According to HSE, Nᵢ in tellurantimony (antimony telluride) (remark: an unsure finite-size correction; a lower state may be missing; spin-orbit coupling matters here, and is left out; a charge may not be stable; this method missed its lab check) has a transition level above valence band (-1/-3) of 0.27 eV and a transition level below conduction band (-1/-3) of 0.16 eV.

According to r2SCAN+rVV10 + SOC, Zn_Sn point defect in unsupported puckered 2D SnS (remark: depends on the cell's size; one charge is never the lowest in HSE06 (negative U); an unsure charge correction; such values missed their lab check) has a transition level above valence band (+2/+1) of -0.10 eV, a transition level below conduction band (+2/+1) of 1.89 eV and a transition level relative to the vacuum level (+2/+1) of -5.06 eV.

At the HSE level, Co_Zn in indium gallium zinc oxide (ZnInGaO₄) (space group R3m) (remark: less sure for a partly filled d or f shell; a charge may not be stable; the host's gap may be too narrow; this method missed its lab check) shows a transition level above valence band (+2/+1) of 0.14 eV and a transition level below conduction band (+2/+1) of 2.89 eV.

According to DD-RSH-CAM, Cuᵢ in ferroelectric lithium niobate (space group R3c) (remark: a lower state may be missing; less sure for a partly filled d or f shell; a charge may not be stable; the guest may have taken a host atom's site; this method missed its lab check) has a transition level above valence band (+3/+2) of 1.72 eV and a transition level below conduction band (+3/+2) of 4.58 eV.

At the dielectric-dependent range-separated hybrid r2SCAN level, N on S's site in free-standing monolayer 1T-ZrS2 (remark: depends on the cell's size; one charge is never the lowest in HSE06 (negative U); such values missed their lab check) shows a transition level above valence band (+1/0) of 0.72 eV, a transition level below conduction band (+1/0) of 2.14 eV and a transition level relative to the vacuum level (+1/0) of -6.79 eV.

According to DD-r2SCAN, Geᵢ in silicon (Si) (overall spin moment 0 μB when the defect charge is +2, 1 μB when it is +1) (remark: one charge is never the lowest (negative U)) has a transition level above valence band (+2/+1) of 0.75 eV and a transition level below conduction band (+2/+1) of 0.40 eV.

According to HSE, an adatom of Mo on free-standing monolayer 2H-MoS2 (remark: the same atoms are lower as another defect; such values missed their lab check) has a transition level above valence band (+1/0) of 1.55 eV, a transition level below conduction band (+1/0) of 0.67 eV, a transition level relative to the vacuum level (+1/0) of -4.82 eV, a transition level above valence band (0/-1) of 2.39 eV, a transition level below conduction band (0/-1) of -0.17 eV and a transition level relative to the vacuum level (0/-1) of -3.99 eV.

According to G₀W₀@r2SCAN + r2SCAN+rVV10 relaxation energies, P_Cd in wurtzite cadmium sulfide (space group P6₃mc) (remark: an unsure finite-size correction; not converged with the cell's size; not checked against measurements) has a transition level above valence band (+3/+1) of 1.02 eV.

According to HSE, B on N's site in Si2CN4 (space group Aea2) (on the 8b site with 1 C neighbours at a mean 1.21 Å) (remark: the host's gap may be too narrow) has a transition level above valence band (+2/+1) of 1.37 eV, a transition level below conduction band (+2/+1) of 4.44 eV, a transition level above valence band (+1/0) of 3.06 eV, a transition level below conduction band (+1/0) of 2.75 eV, a transition level above valence band (0/-1) of 3.71 eV and a transition level below conduction band (0/-1) of 2.11 eV.

At the HISS level, the Sr_Hf–Hᵢ complex in monoclinic hafnium oxide (space group P2₁/c) (overall spin moment 1 μB when the defect charge is 0, 0 μB when it is -1) (remark: one charge is never the lowest (negative U); this method missed its lab check) shows a transition level above valence band (0/-1) of 1.40 eV and a transition level below conduction band (0/-1) of 5.18 eV.

At the r2SCAN with HSE06 band edges level, interstitial Si in ZrO2 (space group P42/nmc) (remark: a lower state may be missing; the guest may have taken a host atom's site; an unsure finite-size correction; the host's gap may be too narrow) shows a transition level above valence band (+4/0) of 4.65 eV and a transition level below conduction band (+4/0) of 1.06 eV.

At the r2SCAN+rVV10 with HSE06 band edges level, Ge_Sb in orthorhombic antimony selenide (substitutional on Wyckoff letter c (multiplicity 4), selenium coordination number 6, mean neighbour distance 2.95 Å) (remark: this method missed its lab check) shows a transition level above valence band (+3/-1) of 0.43 eV and a transition level below conduction band (+3/-1) of 0.99 eV.

At the DD-RSH-CAM level, Agᵢ in CuAu-ordered GaAlAs₂ (ordered phase of the alloy) (remark: a lower state may be missing; the guest may have taken a host atom's site; less sure for a partly filled d or f shell; this method missed its lab check) shows a transition level above valence band (+1/-1) of 1.67 eV and a transition level below conduction band (+1/-1) of 0.36 eV.

At the HSE level, interstitial Mo in monoclinic As2Se3 (space group P21/c) (remark: a lower state may be missing; less sure for a partly filled d or f shell; a charge may not be stable; this method missed its lab check) shows a transition level above valence band (0/-1) of 1.39 eV, a transition level below conduction band (0/-1) of 0.66 eV, a transition level above valence band (-1/-2) of 1.62 eV and a transition level below conduction band (-1/-2) of 0.44 eV.

According to r²SCAN, interstitial Co in α-Al2O3 (space group R-3c) (net spin 0 μB at charge -1 and 1 μB at charge -2) (remark: one charge would lose its carrier to a band; this method missed its lab check) has a transition level above valence band (-1/-2) of 7.23 eV and a transition level below conduction band (-1/-2) of -0.08 eV.

According to r²SCAN, Cᵢ in 4H-silicon carbide (overall spin moment 1 μB when the defect charge is +1, 2 μB when it is 0) (remark: the spin is unsure; this method missed its lab check) has a transition level above valence band (+1/0) of 1.16 eV and a transition level below conduction band (+1/0) of 1.45 eV.

According to rev-vdW-DF2, C on As's site in free-standing monolayer arsenene (buckled honeycomb) (remark: such values missed their lab check) has a transition level above valence band (+1/0) of -0.10 eV, a transition level below conduction band (+1/0) of 1.67 eV, a transition level relative to the vacuum level (+1/0) of -5.59 eV, a transition level above valence band (0/-1) of 1.37 eV, a transition level below conduction band (0/-1) of 0.20 eV and a transition level relative to the vacuum level (0/-1) of -4.12 eV.

According to r2SCAN with HSE06 band edges, Br_O in beta-gallium oxide (at the 4i position with 3 Ga nearest neighbours at 1.91 Å on average) (remark: the carriers may be the host's own; a charge may not be stable; the host's gap may be too narrow; this method missed its lab check) has a transition level above valence band (+2/+1) of 0.46 eV and a transition level below conduction band (+2/+1) of 3.74 eV.

According to HISS, O on N's site in BN (space group F-43m) (net spin 0 μB at charge +1 and 1 μB at charge 0) (remark: one charge is never the lowest (negative U); this method missed its lab check) has a transition level above valence band (+1/0) of 6.06 eV and a transition level below conduction band (+1/0) of 0.59 eV. In the lab, BN (h-BN, P63/mmc) shows a defect level below the conduction band of 0.6 eV (for O, donor, O on N site). In the lab, BN (hexagonal, P63/mmc) shows a defect level below the conduction band of 0.56 eV (for O, donor, O on N site, temperature-dependent resistivity).

According to HSE, interstitial H in Si2N2O (space group Cmc21) (net spin 0 μB at charge +1 and 1 μB at charge 0) (remark: one charge is never the lowest (negative U)) has a transition level above valence band (+1/0) of 4.40 eV and a transition level below conduction band (+1/0) of 2.20 eV.

According to r2SCAN+rVV10, single O adatom on a freestanding 1T-PtS₂ monolayer (remark: such values missed their lab check) has a transition level above valence band (+1/0) of -0.32 eV, a transition level below conduction band (+1/0) of 2.38 eV, a transition level relative to the vacuum level (+1/0) of -7.00 eV, a transition level above valence band (0/-1) of 2.40 eV, a transition level below conduction band (0/-1) of -0.34 eV and a transition level relative to the vacuum level (0/-1) of -4.28 eV.

According to HSE, Cr_Si in β-silicon nitride (energetically preferred configuration in each charge state) (remark: not checked against measurements) has a transition level above valence band (0/-1) of 2.57 eV, a pressure coefficient of the transition level's height above the valence band (0/-1) of 19 meV/GPa and a pressure coefficient of the transition level's depth below the conduction band (0/-1) of -5 meV/GPa.

According to HISS, Au_Si in α-quartz silica (overall spin moment 2 μB when the defect charge is +1, 1 μB when it is 0) (remark: this method missed its lab check) has a transition level above valence band (+1/0) of 1.17 eV and a transition level below conduction band (+1/0) of 7.80 eV.

According to r2SCAN with HSE06 band edges + a hydrogenic model with r2SCAN's band mass, Al_Ge in germanium (Ge) (remark: an unsure finite-size correction; spin-orbit coupling matters here, and is left out; this method missed its lab check) has a transition level above valence band (0/-1) of 0.01 eV and a transition level below conduction band (0/-1) of 0.75 eV. In experiments on Ge (Fd-3m), the defect level above the valence band is 0.0108 eV (for Al, shallow acceptor). In experiments on Ge (diamond, Fd-3m), the defect level above the valence band is 0.0102 eV (for Al, acceptor).

At the r2SCAN+rVV10 with HSE06 band edges level, Mgᵢ in Al₂SbAs (space group P4̄m2) (ordered phase of the alloy) (remark: a lower state may be missing; spin-orbit coupling matters here, and is left out) shows a transition level above valence band (+2/+1) of 1.19 eV and a transition level below conduction band (+2/+1) of 0.14 eV.

At the HSE level, Ge_P in zinc-blende aluminum phosphide (space group F4̄3m) (remark: not checked against measurements) shows a transition level above valence band (+1/0) of 0.33 eV, a transition level below conduction band (+1/0) of 1.95 eV, a transition level above valence band (0/-1) of 0.87 eV and a transition level below conduction band (0/-1) of 1.42 eV.

According to dielectric-dependent range-separated hybrid r2SCAN, Se on Sn's site in free-standing monolayer SnSe (puckered) (remark: one charge is never the lowest in HSE06 (negative U); such values missed their lab check) has a transition level above valence band (+2/+1) of 0.25 eV, a transition level below conduction band (+2/+1) of 1.94 eV and a transition level relative to the vacuum level (+2/+1) of -4.83 eV.

At the r2SCAN+rVV10 level, Se adsorbed on free-standing single-layer 2H-MoTe₂ (remark: such values missed their lab check) shows a transition level above valence band (0/-1) of 1.37 eV, a transition level below conduction band (0/-1) of -0.20 eV and a transition level relative to the vacuum level (0/-1) of -3.71 eV.

According to r2SCAN with HSE06 band edges + a polaron self-interaction correction, F_O in PZT 50/50 (Pb₂ZrTiO₆) (space group R3m) (Wyckoff position 9b, coordinated by 1 Ti and 1 Zr at 2.05 Å on average) (remark: the host's gap is unsure; this method missed its lab check) has a transition level above valence band (+1/0) of 3.25 eV and a transition level below conduction band (+1/0) of 0.63 eV.

At the rev-vdW-DF2 level, single Sb adatom on a freestanding 1T-ZrSe₂ monolayer (remark: depends on the cell's size; a carrier spreads over the cell; its spin or shape changed in this method; such values missed their lab check) shows a transition level above valence band (0/-1) of 0.67 eV, a transition level below conduction band (0/-1) of -0.21 eV and a transition level relative to the vacuum level (0/-1) of -5.09 eV.

At the DD-RSH-CAM level, Hf_Ge in α-germanium selenide (remark: spin-orbit coupling matters here, and is left out; a less sure level; less sure for a partly filled d or f shell) shows a transition level above valence band (+2/+1) of 0.79 eV, a transition level below conduction band (+2/+1) of 0.50 eV, a transition level above valence band (+1/0) of 1.08 eV and a transition level below conduction band (+1/0) of 0.21 eV.

According to HSE, Tiᵢ in HZO (HfZrO₄) (space group P1̄) (ordered phase of the alloy) (remark: a lower state may be missing; less sure for a partly filled d or f shell; the host's gap may be too narrow; this method missed its lab check) has a transition level above valence band (+1/0) of 4.83 eV and a transition level below conduction band (+1/0) of 0.62 eV.